Y3CTe (Cmcm), (100) facet, 7.6 Å film | r²SCAN | E_surf 1.2 J m⁻²
Al5P4Sb (I-4), (100) facet, 17.7 Å film | HSE | E_surf 1.4 J m⁻²
Na2CrO4 (I-42m), (100) surface, 11.0 Å film | optPBE-vdW (remark: doubtful: it includes the strain energy of another functional's geometry) | E_surf 0.4 J m⁻²
Nb4AlSiC2 (P-6m2), (11-20) facet, 6.3 Å film | MACE-MPA-0 (machine-learned potential) | E_surf 2.3 J m⁻²